DFT results

HSE06 predicts that SrSn(PO4)2 (C2/c) has a theoretical smallest direct gap of 6.09 eV, a theoretical electronic band gap Eg with SOC included of 5.87 eV, a calculated density of 4.06 g/cm³ and an energy above the convex hull of competing phases of -11 meV per atom. In experiments on it, the density is 4.146 g/cm³ (single crystal, 298 K, X-ray density, single-crystal X-ray diffraction). In experiments on SrSn(PO4)2 (phase not stated), the optical gap is 3.76 eV (UV absorption edge, UV-Vis absorption).
r²SCAN predicts that Ti3Ga (I4/mmm) has a B0 of 114 GPa.
r²SCAN predicts that the (0001) surface of MgSe (P63/mmc) has an ionization potential of 5.8 eV.
r²SCAN gives CuCd2AlTe4 (I-42m) an optical dielectric constant calculated with r2SCAN of 8.11.
r2SCAN+U gives Mn3Nb8O16 (Pmna) (remark: the magnetic order is undecided) a total magnetic moment per atom of 0.5 Bohr magnetons per atom.
HSE06 gives AgAlGeS4 (I-4) a formation energy of -0.7 eV atom⁻¹.
HSE06, of the electrons alone, at long wavelengths predicts that Lu4Sc4GaAl7O24 (I41/a) has a double refraction of 0.013 and an optical refractive index of 1.878.
HSE06 predicts that KSi3P3 (Pbam) has a theoretical band gap of 2.1 eV.
r²SCAN gives BiAlSn6O16 (C2/m) a formation energy of -1.9 eV atom⁻¹.
r²SCAN gives Co4Si (P-1) a shear modulus of 69 GPa and an elastic modulus (E) of 186 GPa.
r²SCAN gives LaMgSiPS6 (R3) an atomic volume of 25 Å³ per atom.
r²SCAN predicts that Ti2ZnO (Cmcm) (remark: the magnetic order is undecided) has a total magnetic moment per atom of 0.0 Bohr magnetons per atom.